Relaxed structures from a DFT study of interstitial H near the interface of nitrided SiO2 on Si0.75Ge0.25(110) strained to Si

They can include metastable forms and reference structures, such as a clean host or a free molecule. Learned potentials proposed many of the starting structures, and made any amorphous part.

A periodic cell (Ge24H5N8O68Si131, net moment 1 μB), relaxed in r2SCAN:
236
Lattice="10.8886 0 0 0 11.5491 0 -0.7137 -0.4219 31.6983" pbc="T T T"
Si 1.357 7.774 0.519
Si 2.527 5.639 0.678
Si 7.772 1.774 0.861
Si 7.965 5.512 0.926
Si 6.693 7.49 0.897
Si 2.821 9.544 0.877
Si 6.554 11.345 0.92
Si 7.964 9.454 1.013
Si 1.246 11.349 0.982
Si 2.35 1.883 1.075
Si 6.52 3.695 1.14
Si 1.077 3.851 1.097
Ge 10.802 7.607 2.61
Si 9.325 1.78 2.71
Si 3.787 5.721 2.737
Si 9.325 5.696 2.824
Si 3.795 1.743 2.929
Si 10.602 3.756 2.947
Ge 5.314 7.535 2.856
Si 3.967 9.5 2.888
Si 9.351 9.512 2.887
Si 5.236 11.429 2.87
Si 10.724 11.415 2.881
Ge 5.107 3.742 2.992
Si 7.96 1.807 4.674
Si 2.505 5.675 4.717
Si 1.142 7.569 4.717
Si 1.153 3.757 4.798
Si 6.634 3.751 4.824
Si 7.994 5.682 4.779
Si 6.613 7.553 4.846
Ge 2.528 9.495 4.794
Ge 7.98 9.502 4.837
Si 1.103 11.408 4.846
Si 6.6 11.458 4.78
Ge 2.476 1.784 4.879
Ge 9.294 1.788 6.681
Si 5.296 3.763 6.75
Si 3.897 5.657 6.653
Si 9.335 5.695 6.709
Si 5.245 7.582 6.749
Si 10.695 7.598 6.687
Si 5.291 11.41 6.749
Ge 3.922 1.813 6.821
Ge 10.711 3.76 6.763
Si 3.91 9.508 6.755
Si 9.327 9.494 6.801
Si 10.67 11.396 6.761
Ge 2.539 5.662 8.634
Si 1.157 7.608 8.634
Si 7.956 1.8 8.673
Si 1.171 3.713 8.724
Si 6.611 3.719 8.68
Ge 7.969 5.673 8.665
Si 6.581 7.609 8.696
Si 2.554 9.488 8.679
Si 7.975 9.502 8.725
Ge 1.165 11.429 8.706
Si 6.625 11.421 8.691
Si 2.535 1.825 8.756
Si 9.32 1.797 10.605
Si -0.173 3.689 10.641
Ge 5.247 3.739 10.636
Si 3.896 5.695 10.595
Ge 9.382 5.668 10.647
Si -0.152 7.631 10.609
Si 5.251 7.596 10.633
Si 3.862 9.475 10.636
Si 9.341 9.509 10.647
Si -0.208 -0.118 10.663
Ge 5.241 -0.128 10.661
Si 3.852 1.81 10.685
Si 7.964 1.795 12.531
Ge 2.501 5.675 12.527
Si 1.183 -0.123 12.567
Si 6.612 -0.102 12.634
Si 2.537 1.789 12.629
Si 1.156 3.696 12.575
Si 6.616 3.695 12.584
Ge 7.958 5.665 12.629
Si 1.136 7.636 12.583
Si 6.569 7.6 12.578
Si 2.539 9.518 12.578
Ge 7.99 9.506 12.63
Ge -0.15 -0.147 14.545
Ge 9.312 1.804 14.493
Si 5.254 3.667 14.482
Si -0.21 3.751 14.48
Ge 3.943 5.651 14.489
Si -0.202 7.604 14.537
Si 5.26 7.65 14.514
Si 3.903 9.559 14.507
Si 5.309 -0.124 14.604
Si 3.895 1.752 14.569
Si 9.359 5.68 14.565
Si 9.327 9.504 14.626
Si 1.15 3.674 16.36
Si 6.588 3.704 16.383
Si 2.516 5.568 16.373
Ge 1.287 7.594 16.414
Si 6.654 7.701 16.405
Si 2.585 9.579 16.444
Si 2.508 1.76 16.472
Ge 7.959 1.788 16.517
Ge 7.906 5.688 16.479
Si 6.565 -0.162 16.646
Si 1.128 -0.137 16.562
Si 8.069 9.546 16.632
Si 3.956 5.67 18.169
Si 5.226 7.614 18.212
Si -0.195 3.802 18.265
Si 5.312 3.776 18.298
Si 9.414 5.734 18.293
Si 9.353 1.872 18.445
Si -0.01 7.521 18.376
Si -0.229 -0.064 18.546
Si 5.041 -0.067 18.526
Si 3.779 9.42 18.462
Si 3.499 2.186 18.588
Si 9.478 9.401 18.599
H 2.578 3.327 18.823
O 6.397 4.048 19.54
O 0.769 4.146 19.562
O 3.211 5.858 19.628
O 2.728 8.934 19.649
H 8.484 1.936 19.655
O 5.961 7.477 19.676
O 0.731 0.205 19.857
O 9.067 5.925 19.923
O 5.67 0.498 19.977
N 0.641 7.122 19.991
O 8.623 9.053 19.975
N 3.186 1.31 20.141
Si 1.842 8.099 20.752
Si 1.667 1.034 20.878
Si 4.655 1.289 21.02
Si 10.276 6.35 20.963
Si 6.008 4.058 21.124
Si 1.006 3.956 21.15
Si 3.437 5.702 21.227
O 4.954 2.857 21.3
Si 5.918 7.149 21.255
O 0.9 2.366 21.432
N 5.183 5.563 21.53
Si 8.541 8.477 21.499
O 2.49 4.448 21.635
O 1.111 9.271 21.613
O 7.426 7.33 21.734
N -0.242 4.915 21.864
N 2.824 7.186 21.896
O 9.832 7.59 21.925
O 7.325 3.58 21.952
O 5.147 8.316 22.083
O 1.966 0.154 22.187
O 8.291 9.78 22.399
O 4.749 0.625 22.481
O 8.245 0.923 22.568
Si 1.713 10.232 22.758
Si 7.804 2.443 23.033
Si 3.813 8.143 22.984
O 3.102 9.567 23.257
Si 10.002 4.527 23.418
Si 8.055 11.036 23.364
O 9.17 3.12 23.61
Si 5.523 0.753 23.901
O 8.985 5.681 23.908
O 6.471 2.113 23.963
O 0.683 10.368 23.959
O 6.553 11.048 23.984
O 0.481 4.474 24.301
O 4.23 7.578 24.448
O 9.073 10.862 24.596
O 6.752 6.877 24.732
O 4.394 0.666 25.07
Si 8.152 6.194 25.2
Si -0.328 10.624 25.159
Si 5.33 6.998 25.493
O 0.783 6.845 25.611
Si 0.928 5.21 25.66
O 4.827 5.536 25.907
O 9.038 7.338 25.917
O 0.062 0.423 25.971
O 2.397 4.668 26.072
H 7.856 5.081 26.11
O -0.211 9.329 26.131
Si -0.368 7.737 26.389
Si 4.13 -0.069 26.493
O 4.967 10.12 26.497
O -0.237 4.785 26.706
Si 3.84 4.704 26.842
O 5.547 7.748 26.926
O 2.606 11.065 26.913
O 4.649 3.307 27.045
Si -0.423 0.819 27.463
O 8.978 0.177 27.608
Si 5.627 9.195 27.635
O 4.725 0.825 27.69
O -0.427 2.4 27.711
O 7.152 9.695 27.844
O -0.25 7.438 27.975
Si -0.169 3.949 28.069
Si 4.845 2.301 28.303
O 3.602 5.338 28.32
Si 1.903 10.742 28.355
O 0.623 0.156 28.518
O 1.503 9.198 28.617
Si 8.215 10.668 28.564
O 1.289 4.182 28.7
O 9.63 4.553 29.098
O 4.821 9.24 29.07
O 6.2 2.277 29.185
Si 0.719 7.884 29.183
O 9.356 9.73 29.221
O 3.636 2.7 29.282
Si 2.344 5.229 29.347
O 1.797 6.731 29.48
O 2.975 11.067 29.541
O 7.449 -0.013 29.691
O 8.603 2.394 29.97
Si 7.265 1.525 30.181
Si 4.012 10.025 30.254
Si 9.143 3.833 30.457
H 2.702 0.977 30.724
N -0.091 8.034 30.709
Si 3.438 3.096 30.837
Si 9.684 9.347 30.754
N 2.664 4.647 30.928
O 8.094 4.798 31.219
O 3.136 9.079 31.249
O 4.986 10.907 31.191
N 2.623 1.732 31.4
O -0.501 3.48 31.401
H 5.08 7.105 31.405
O 8.291 8.939 31.44
O 4.892 3.332 31.483
O -0.562 10.669 31.455

A periodic cell (Ge24H5N8O68Si131, net moment 1 μB), relaxed in r2SCAN:
236
Lattice="10.8886 0 0 0 11.5491 0 -0.7137 -0.4219 31.6983" pbc="T T T"
Si 1.35 7.775 0.516
Si 2.526 5.643 0.678
Si 7.769 1.778 0.862
Si 7.964 5.517 0.918
Si 6.692 7.496 0.891
Si 2.816 9.544 0.877
Si 6.551 11.349 0.92
Si 7.964 9.459 1.006
Si 1.243 11.351 0.982
Si 2.344 1.887 1.075
Si 6.518 3.702 1.137
Si 1.073 3.857 1.093
Ge 10.796 7.611 2.606
Si 9.32 1.784 2.712
Si 3.785 5.726 2.735
Si 9.319 5.7 2.82
Si 3.79 1.748 2.929
Si 10.597 3.761 2.942
Ge 5.312 7.541 2.851
Si 3.963 9.503 2.884
Si 9.348 9.517 2.879
Si 5.229 11.433 2.866
Si 10.719 11.419 2.878
Ge 5.104 3.746 2.989
Si 7.953 1.812 4.675
Si 2.502 5.679 4.716
Si 1.135 7.571 4.715
Si 1.147 3.761 4.796
Si 6.627 3.757 4.825
Si 7.988 5.687 4.777
Si 6.606 7.557 4.844
Ge 2.524 9.496 4.792
Ge 7.974 9.506 4.83
Si 1.099 11.411 4.843
Si 6.593 11.463 4.776
Ge 2.471 1.788 4.88
Ge 9.289 1.792 6.681
Si 3.891 5.663 6.653
Si 9.328 5.7 6.706
Si 5.239 7.586 6.747
Si 10.688 7.603 6.681
Si 5.286 11.414 6.748
Ge 3.918 1.818 6.825
Si 5.288 3.769 6.75
Ge 10.704 3.765 6.761
Si 3.904 9.513 6.756
Si 9.32 9.498 6.796
Si 10.664 11.399 6.758
Ge 2.529 5.671 8.637
Si 1.147 7.621 8.63
Ge 1.156 -0.114 8.705
Si 7.949 1.801 8.674
Si 1.163 3.72 8.724
Si 6.604 3.723 8.68
Ge 7.96 5.68 8.664
Si 6.572 7.62 8.695
Si 2.549 9.497 8.678
Si 7.971 9.509 8.717
Si 6.616 11.422 8.689
Si 2.528 1.83 8.762
Si 9.311 1.8 10.612
Si -0.183 3.693 10.64
Ge 5.235 3.74 10.633
Si 3.895 5.704 10.597
Ge 9.378 5.678 10.646
Si -0.163 7.643 10.605
Si 5.243 7.605 10.634
Si 3.853 9.482 10.632
Si 9.327 9.52 10.639
Si -0.217 -0.113 10.661
Ge 5.236 -0.124 10.66
Si 3.844 1.809 10.695
Si 7.949 1.803 12.535
Ge 2.497 5.683 12.524
Si 1.175 -0.121 12.567
Si 6.584 -0.08 12.65
Si 2.532 1.788 12.648
Si 1.157 3.698 12.568
Si 6.598 3.701 12.583
Ge 7.94 5.673 12.618
Si 1.131 7.642 12.57
Si 6.553 7.61 12.582
Si 2.539 9.521 12.587
Ge 7.967 9.522 12.626
Ge -0.17 -0.145 14.538
Ge 9.296 1.814 14.498
Si 5.234 3.674 14.479
Si -0.223 3.752 14.456
Ge 3.934 5.669 14.492
Si 9.349 5.675 14.542
Si -0.225 7.609 14.502
Si 5.259 7.66 14.528
Si 3.9 9.572 14.527
Si 5.304 -0.11 14.643
Si 3.874 1.768 14.609
Si 9.31 9.505 14.616
Si 1.125 3.729 16.345
Si 6.538 3.688 16.398
Si 2.502 5.607 16.386
Ge 1.286 7.643 16.373
Si 6.659 7.67 16.425
Si 2.437 1.817 16.509
Ge 7.941 1.786 16.532
Ge 7.897 5.648 16.463
Si 2.595 9.619 16.472
Si 1.103 -0.122 16.551
Si 8.065 9.523 16.62
Si 6.58 -0.198 16.679
Si 3.934 5.652 18.19
Si 5.232 7.577 18.227
Si 5.221 3.72 18.308
Si -0.155 3.788 18.278
Si 9.414 5.7 18.272
Si -0.104 7.573 18.258
Si 3.755 1.786 18.441
Si -0.243 -0.052 18.515
Si 9.346 1.892 18.458
Si 3.826 9.406 18.451
Si 5.105 -0.095 18.555
Si 9.425 9.446 18.601
O 6.345 4.01 19.528
O 0.937 4.077 19.529
H 1.314 6.246 19.603
H 8.507 1.959 19.688
O 3.176 5.85 19.673
O 5.952 7.463 19.709
O 2.782 8.901 19.676
O 0.739 0.186 19.82
O 9.046 5.915 19.905
N 0.717 7.008 19.959
O 8.566 9.081 19.972
O 5.637 0.412 20.097
N 3.163 1.426 20.113
Si 1.668 1.029 20.826
Si 1.922 8.103 20.786
Si 4.618 1.293 21.05
Si 10.222 6.282 20.969
Si 1.043 3.899 21.147
Si 6.015 4.032 21.12
O 4.961 2.849 21.348
Si 3.466 5.669 21.273
Si 5.927 7.139 21.282
O 0.876 2.325 21.447
N 5.201 5.544 21.549
Si 8.533 8.487 21.482
O 1.093 9.224 21.595
O 2.501 4.424 21.677
N -0.241 4.86 21.825
O 7.443 7.322 21.752
O 9.867 7.604 21.82
O 7.351 3.568 21.929
N 2.841 7.157 21.933
O 1.997 0.107 22.102
O 5.156 8.294 22.128
O 8.328 9.762 22.424
O 4.654 0.656 22.529
O 8.257 0.911 22.561
Si 1.692 10.222 22.73
Si 7.807 2.427 23.02
Si 3.82 8.131 23.027
O 3.061 9.537 23.263
Si 10.008 4.5 23.407
Si 8.047 11.032 23.364
O 9.171 3.105 23.612
O 8.996 5.682 23.848
Si 5.503 0.757 23.904
O 6.473 2.105 23.945
O 0.627 10.413 23.889
O 6.528 11.042 23.937
O 0.491 4.478 24.274
O 4.231 7.579 24.49
O 9.041 10.871 24.618
O 6.756 6.86 24.724
O 4.412 0.67 25.103
Si -0.342 10.631 25.139
Si 8.17 6.184 25.162
Si 5.348 6.983 25.516
Si 0.942 5.2 25.647
O 0.803 6.835 25.593
O 4.845 5.519 25.915
O 9.06 7.327 25.869
O 0.067 0.418 25.958
O 2.411 4.653 26.047
H 7.899 5.053 26.056
O -0.187 9.318 26.076
Si -0.351 7.732 26.363
Si 4.142 -0.079 26.517
O 4.967 10.102 26.503
O -0.229 4.775 26.683
Si 3.846 4.684 26.841
O 5.576 7.736 26.94
O 2.612 11.065 26.915
O 4.648 3.285 27.043
Si -0.421 0.816 27.453
O 8.982 0.17 27.592
Si 5.635 9.188 27.648
O 4.741 0.807 27.716
O -0.431 2.398 27.688
O 7.157 9.696 27.845
O -0.254 7.444 27.949
Si -0.17 3.944 28.055
Si 4.85 2.292 28.314
O 3.598 5.328 28.309
Si 1.902 10.74 28.355
O 0.624 0.159 28.507
O 1.494 9.196 28.601
Si 8.22 10.672 28.564
O 1.291 4.174 28.68
O 9.628 4.552 29.078
O 4.822 9.232 29.073
O 6.208 2.286 29.189
Si 0.71 7.882 29.171
O 9.364 9.735 29.212
O 3.636 2.696 29.282
Si 2.339 5.224 29.339
O 1.786 6.724 29.45
O 2.973 11.06 29.541
O 7.457 -0.003 29.684
O 8.612 2.397 29.966
Si 7.273 1.531 30.188
Si 4.01 10.02 30.259
Si 9.146 3.841 30.45
H 2.702 0.977 30.727
N -0.095 8.031 30.695
Si 9.684 9.349 30.748
Si 3.434 3.098 30.838
N 2.656 4.648 30.92
O 8.094 4.803 31.207
O 3.131 9.073 31.245
O 4.986 10.908 31.186
N 2.617 1.735 31.398
O -0.492 3.5 31.386
H 5.083 7.111 31.396
O 8.285 8.948 31.423
O -0.558 10.669 31.446
O 4.887 3.338 31.479

A periodic cell (Ge24H5N8O68Si131, charge +1), relaxed in HSE06:
236
Lattice="10.8886 0 0 0 11.5491 0 -0.7137 -0.4219 31.6983" pbc="T T T"
Si 1.355 7.776 0.53
Si 2.519 5.643 0.689
Si 7.755 1.771 0.876
Si 7.961 5.514 0.928
Si 6.696 7.493 0.913
Si 2.816 9.544 0.897
Si 6.55 11.337 0.941
Si 7.967 9.452 1.038
Si 1.247 11.351 1.007
Si 2.343 1.89 1.08
Si 1.068 3.859 1.105
Si 6.515 3.699 1.156
Ge 10.797 7.606 2.62
Si 9.313 1.782 2.72
Si 3.779 5.726 2.746
Si 9.317 5.697 2.831
Si 3.789 1.748 2.935
Ge 5.311 7.536 2.868
Si 3.964 9.5 2.905
Si 9.352 9.514 2.907
Si 5.225 11.431 2.884
Si 10.715 11.421 2.896
Ge 5.1 3.748 3.011
Si 10.591 3.757 2.954
Si 7.948 1.81 4.68
Si 2.497 5.677 4.723
Si 1.134 7.569 4.726
Si 1.144 3.761 4.801
Si 6.629 3.755 4.838
Si 7.986 5.684 4.785
Ge 2.517 9.497 4.804
Ge 7.968 9.505 4.848
Si 6.588 11.462 4.792
Ge 2.467 1.787 4.886
Si 6.605 7.553 4.86
Si 1.092 11.411 4.857
Ge 9.283 1.79 6.685
Si 3.888 5.659 6.656
Si 9.327 5.699 6.711
Si 10.683 7.603 6.69
Ge 3.913 1.817 6.831
Si 5.286 3.767 6.757
Ge 10.7 3.762 6.765
Si 5.233 7.584 6.757
Si 3.902 9.511 6.764
Si 9.316 9.496 6.81
Si 5.281 11.412 6.759
Si 10.657 11.397 6.767
Ge 2.523 5.667 8.634
Si 1.143 7.614 8.634
Ge 1.154 -0.117 8.71
Si 7.944 1.802 8.677
Si 1.159 3.715 8.728
Si 6.6 3.72 8.684
Ge 7.955 5.677 8.664
Si 6.567 7.614 8.701
Si 2.542 9.49 8.683
Si 7.961 9.506 8.728
Si 6.615 11.424 8.698
Si 2.522 1.829 8.768
Si 9.305 1.799 10.608
Si -0.187 3.688 10.641
Ge 5.23 3.741 10.634
Si 3.885 5.7 10.591
Ge 9.372 5.671 10.644
Si -0.169 7.64 10.604
Si 5.234 7.6 10.634
Si 3.846 9.476 10.639
Si 9.323 9.517 10.648
Si -0.224 -0.113 10.663
Ge 5.224 -0.125 10.666
Si 3.836 1.812 10.699
Si 7.943 1.801 12.529
Ge 2.484 5.678 12.519
Si 1.17 -0.121 12.562
Si 6.584 -0.088 12.649
Si 2.524 1.787 12.647
Si 1.147 3.693 12.569
Si 6.595 3.698 12.581
Ge 7.937 5.669 12.619
Si 1.124 7.641 12.568
Si 6.55 7.605 12.576
Si 2.528 9.522 12.582
Ge 7.962 9.517 12.626
Ge -0.173 -0.144 14.531
Ge 9.286 1.81 14.494
Si 5.227 3.671 14.474
Si -0.231 3.751 14.459
Ge 3.927 5.664 14.482
Si 9.341 5.671 14.549
Si -0.226 7.602 14.505
Si 5.253 7.654 14.518
Si 3.899 9.567 14.507
Si 5.292 -0.11 14.634
Si 3.864 1.767 14.606
Si 9.314 9.5 14.606
Si 1.117 3.727 16.346
Si 6.522 3.691 16.394
Si 2.502 5.599 16.374
Ge 1.284 7.636 16.367
Si 6.654 7.671 16.407
Si 2.589 9.614 16.447
Si 1.107 -0.121 16.541
Si 2.434 1.818 16.503
Ge 7.933 1.797 16.523
Ge 7.888 5.647 16.464
Si 8.064 9.523 16.605
Si 6.585 -0.188 16.662
Si 3.93 5.644 18.182
Si 5.223 7.571 18.21
Si 5.214 3.714 18.307
Si -0.159 3.789 18.278
Si 9.412 5.699 18.27
Si -0.101 7.566 18.265
Si 3.748 1.784 18.441
Si 9.342 1.887 18.443
Si 3.817 9.398 18.434
Si -0.239 -0.046 18.511
Si 5.087 -0.094 18.55
Si 9.431 9.447 18.59
O 6.341 4.001 19.511
O 0.913 4.084 19.533
H 1.318 6.257 19.602
O 2.758 8.908 19.635
H 8.507 1.946 19.673
O 3.16 5.853 19.65
O 5.951 7.467 19.68
O 0.731 0.212 19.811
O 9.056 5.915 19.897
N 0.715 7.021 19.942
O 8.564 9.095 19.947
O 5.627 0.407 20.077
N 3.16 1.413 20.101
Si 1.665 1.038 20.827
Si 1.924 8.116 20.772
Si 4.616 1.29 21.041
Si 10.221 6.293 20.966
Si 6.008 4.028 21.104
Si 1.038 3.915 21.151
O 4.946 2.85 21.311
Si 3.464 5.679 21.25
Si 5.928 7.14 21.253
O 0.886 2.34 21.441
N 5.198 5.547 21.511
Si 8.524 8.504 21.46
O 1.103 9.236 21.581
O 2.497 4.442 21.662
O 7.443 7.333 21.715
N -0.238 4.881 21.83
O 9.862 7.627 21.792
O 7.333 3.561 21.917
N 2.85 7.17 21.903
O 1.987 0.114 22.096
O 5.158 8.294 22.093
O 8.311 9.782 22.387
O 4.668 0.665 22.52
O 8.257 0.923 22.552
Si 1.699 10.226 22.726
Si 7.801 2.433 23.015
Si 3.832 8.139 23.006
O 3.078 9.545 23.227
Si 8.052 11.042 23.349
Si 10.001 4.516 23.413
O 9.161 3.123 23.593
Si 5.509 0.759 23.904
O 6.473 2.109 23.941
O 8.989 5.693 23.851
O 0.653 10.402 23.897
O 6.539 11.052 23.927
O 0.479 4.482 24.28
O 4.248 7.597 24.464
O 9.061 10.861 24.581
O 6.752 6.851 24.743
O 4.418 0.661 25.098
Si -0.336 10.614 25.133
Si 8.162 6.17 25.175
Si 5.338 6.998 25.518
O 0.792 6.811 25.623
Si 0.931 5.179 25.666
O 4.801 5.549 25.913
O 9.053 7.298 25.898
O 0.062 0.394 25.962
H 7.892 5.021 26.046
O 2.398 4.63 26.059
O -0.2 9.293 26.055
Si -0.361 7.716 26.38
Si 4.15 -0.067 26.526
O 5.008 10.138 26.538
O -0.236 4.737 26.693
Si 3.83 4.701 26.854
O 5.558 7.755 26.936
O 2.631 11.042 26.923
O 4.668 3.329 27.069
Si -0.415 0.79 27.459
O 8.993 0.14 27.604
O 4.713 0.852 27.71
O -0.431 2.369 27.707
Si 5.642 9.19 27.671
O 7.167 9.67 27.889
O -0.263 7.458 27.968
Si -0.178 3.916 28.07
Si 4.849 2.322 28.328
O 3.566 5.347 28.315
Si 1.919 10.724 28.362
O 0.64 0.139 28.503
O 1.504 9.185 28.618
Si 8.224 10.662 28.588
O 1.276 4.163 28.701
O 9.618 4.53 29.085
O 4.822 9.222 29.092
O 6.201 2.286 29.209
Si 0.703 7.884 29.19
O 3.64 2.726 29.298
O 9.363 9.737 29.255
Si 2.319 5.218 29.354
O 1.756 6.711 29.481
O 2.982 11.048 29.552
O 7.457 0.004 29.69
O 8.6 2.398 30.006
Si 7.264 1.53 30.2
Si 4.012 10.009 30.276
Si 9.137 3.844 30.466
H 2.695 0.982 30.73
N -0.091 8.036 30.722
Si 9.687 9.349 30.784
Si 3.427 3.105 30.854
N 2.646 4.651 30.937
O 8.09 4.812 31.221
O 4.991 10.882 31.211
O 3.128 9.077 31.271
N 2.609 1.737 31.403
O -0.506 3.514 31.411
H 5.088 7.119 31.421
O 4.87 3.339 31.514
O 8.298 8.942 31.471
O -0.556 10.665 31.484

A periodic cell (Ge24H5N8O68Si131, net moment 1 μB), relaxed in HSE06:
236
Lattice="10.8886 0 0 0 11.5491 0 -0.7137 -0.4219 31.6983" pbc="T T T"
Si 1.354 7.778 0.526
Si 2.522 5.645 0.69
Si 7.754 1.78 0.883
Si 7.951 5.521 0.928
Si 6.688 7.502 0.912
Si 2.81 9.55 0.901
Si 6.549 11.345 0.942
Si 7.965 9.458 1.031
Si 1.239 11.354 1.008
Si 2.333 1.894 1.079
Si 1.063 3.867 1.107
Si 6.508 3.703 1.155
Ge 10.792 7.612 2.607
Si 9.31 1.79 2.723
Si 3.774 5.733 2.747
Si 9.309 5.705 2.828
Si 3.78 1.754 2.932
Ge 5.304 7.545 2.869
Si 3.958 9.509 2.906
Si 9.346 9.519 2.902
Si 5.22 11.44 2.882
Si 10.709 11.427 2.896
Ge 5.093 3.754 3.008
Si 10.586 3.767 2.954
Si 7.944 1.818 4.68
Si 2.49 5.687 4.722
Si 1.126 7.577 4.71
Si 1.137 3.77 4.801
Si 6.622 3.763 4.835
Si 7.978 5.692 4.783
Ge 2.51 9.505 4.804
Ge 7.961 9.514 4.843
Si 6.582 11.472 4.788
Ge 2.459 1.795 4.883
Si 6.598 7.561 4.86
Si 1.085 11.419 4.856
Ge 9.277 1.8 6.685
Si 3.882 5.668 6.655
Si 9.316 5.709 6.709
Si 10.673 7.612 6.665
Ge 3.904 1.827 6.828
Si 5.279 3.776 6.752
Ge 10.693 3.773 6.765
Si 5.225 7.594 6.758
Si 3.895 9.521 6.763
Si 9.307 9.506 6.804
Si 5.273 11.423 6.753
Si 10.65 11.406 6.767
Ge 2.517 5.679 8.633
Si 1.136 7.626 8.597
Ge 1.146 -0.107 8.71
Si 6.605 -0.113 8.691
Si 7.936 1.812 8.675
Si 1.151 3.728 8.727
Si 6.591 3.729 8.679
Ge 7.944 5.688 8.664
Si 6.557 7.625 8.703
Si 2.536 9.501 8.681
Si 7.95 9.517 8.722
Si 2.513 1.841 8.764
Si -0.18 7.653 10.548
Si 9.299 1.811 10.606
Si -0.2 3.706 10.637
Ge 5.223 3.753 10.63
Si 3.877 5.712 10.594
Ge 9.357 5.687 10.644
Si 5.229 7.612 10.64
Si 3.839 9.488 10.641
Si 9.309 9.527 10.64
Si -0.234 -0.106 10.662
Ge 5.216 -0.112 10.659
Si 3.825 1.825 10.695
Si 7.939 1.815 12.526
Ge 2.473 5.695 12.519
Si 1.106 7.655 12.495
Si 1.158 -0.115 12.563
Si 6.579 -0.073 12.636
Si 2.499 1.804 12.634
Si 1.131 3.713 12.566
Si 6.591 3.712 12.575
Ge 7.932 5.685 12.632
Si 6.543 7.622 12.586
Si 2.518 9.528 12.582
Ge 7.961 9.531 12.632
Si -0.228 7.617 14.424
Ge -0.187 -0.138 14.532
Ge 9.278 1.821 14.496
Si 5.216 3.68 14.462
Si -0.242 3.768 14.461
Ge 3.921 5.676 14.487
Si 5.252 7.668 14.537
Si 3.892 9.583 14.515
Si 5.263 -0.079 14.601
Si 3.839 1.788 14.583
Si 9.333 5.691 14.568
Si 9.303 9.504 14.624
Ge 1.312 7.653 16.223
Si 1.116 3.741 16.344
Si 6.513 3.697 16.377
Si 2.501 5.612 16.384
Si 6.659 7.674 16.427
Si 1.098 -0.106 16.541
Si 2.427 1.83 16.494
Ge 7.914 1.801 16.518
Ge 7.891 5.642 16.502
Si 2.582 9.629 16.46
Si 6.533 -0.166 16.623
Si 8.016 9.564 16.609
Si -0.333 7.684 17.825
Si 3.939 5.644 18.197
Si 5.215 7.576 18.224
Si 5.212 3.707 18.294
Si -0.142 3.812 18.287
Si 9.452 5.736 18.285
Si 3.742 1.784 18.436
Si 9.341 1.92 18.429
Si 5.058 -0.106 18.533
Si -0.247 -0.017 18.511
Si 3.783 9.377 18.475
Si 9.387 9.502 18.556
O 0.934 4.037 19.544
O 6.334 3.986 19.507
H 1.293 6.282 19.581
H 8.498 1.975 19.654
O 3.237 5.827 19.685
O 5.918 7.477 19.706
O 2.784 8.884 19.708
O 0.724 0.226 19.816
O 9.14 5.95 19.901
O 8.629 9.063 19.949
O 5.628 0.402 20.051
N 3.165 1.413 20.099
N 0.817 6.932 20.194
Si 1.673 1.038 20.833
Si 1.947 8.057 20.846
Si 4.626 1.278 21.03
Si 10.308 6.304 20.998
Si 6.023 4.012 21.105
Si 1.045 3.915 21.172
O 4.961 2.833 21.322
Si 3.495 5.676 21.29
Si 5.959 7.119 21.274
O 0.915 2.334 21.474
N 5.237 5.524 21.544
Si 8.568 8.458 21.457
O 2.501 4.454 21.692
O 7.491 7.273 21.675
O 1.156 9.199 21.673
N -0.264 4.828 21.85
O 7.354 3.523 21.903
O 9.883 7.602 21.872
N 2.964 7.177 21.971
O 2.021 0.102 22.088
O 5.276 8.288 22.173
O 8.293 9.741 22.373
O 4.702 0.632 22.504
O 8.257 0.889 22.534
Si 1.78 10.222 22.754
Si 7.811 2.399 23.006
Si 3.922 8.157 23.041
O 3.181 9.578 23.245
Si 8.071 11.006 23.328
Si 9.998 4.468 23.417
O 9.159 3.074 23.618
Si 5.531 0.728 23.892
O 6.484 2.081 23.938
O 8.99 5.637 23.895
O 6.57 11.029 23.948
O 0.774 10.429 23.962
O 0.475 4.442 24.301
O 4.289 7.639 24.529
O 9.119 10.834 24.535
O 6.775 6.834 24.78
O 4.436 0.633 25.089
Si -0.292 10.614 25.128
Si 8.183 6.149 25.207
O 0.809 6.803 25.618
Si 5.367 6.997 25.553
Si 0.934 5.169 25.661
O 4.81 5.55 25.936
O 9.075 7.297 25.903
O 0.055 0.401 25.974
O 2.401 4.623 26.072
H 7.909 5.032 26.118
O -0.178 9.294 26.062
Si -0.339 7.715 26.371
Si 4.155 -0.081 26.517
O 4.989 10.109 26.554
O -0.228 4.75 26.708
Si 3.832 4.697 26.858
O 2.63 11.053 26.923
O 5.595 7.736 26.985
O 4.666 3.32 27.072
Si -0.417 0.798 27.467
O 8.987 0.159 27.621
O 4.725 0.84 27.701
O -0.427 2.377 27.724
Si 5.645 9.184 27.69
O 7.162 9.691 27.899
O -0.237 7.457 27.964
Si -0.178 3.926 28.078
Si 4.849 2.308 28.323
O 3.571 5.336 28.326
Si 1.921 10.733 28.36
O 0.639 0.142 28.511
O 1.515 9.192 28.626
Si 8.226 10.672 28.597
O 1.271 4.171 28.723
O 9.612 4.539 29.089
O 4.829 9.222 29.114
O 6.199 2.274 29.209
Si 0.716 7.888 29.188
O 3.638 2.709 29.296
O 9.366 9.737 29.252
Si 2.324 5.222 29.361
O 1.774 6.721 29.493
O 2.985 11.058 29.551
O 7.469 0.003 29.716
O 8.594 2.408 30.012
Si 7.263 1.533 30.209
Si 4.011 10.02 30.282
Si 9.129 3.855 30.468
H 2.681 0.983 30.728
N -0.088 8.036 30.718
Si 3.425 3.099 30.85
Si 9.687 9.347 30.78
N 2.654 4.65 30.942
O 8.079 4.822 31.219
O 4.986 10.9 31.215
O 3.126 9.091 31.278
N 2.596 1.739 31.4
O -0.515 3.529 31.415
H 5.08 7.127 31.419
O 4.871 3.324 31.508
O 8.296 8.938 31.463
O -0.562 10.663 31.484
